Computed values

Crystal	System	Functional	⁶⁹Ga quadrupole coupling constant [MHz]	Spin density integrated over the atom's Voronoi cell [electrons]
α-GaN	V(Ga)-S(N) pair, charge 0, spin 1, about C1 symmetry, nucleus: Ga with 4 N at 1.92 to 1.95 Å, 1.94 Å from the atom with the most spin	PBEsol on HSE06 geometries	9.84	0.000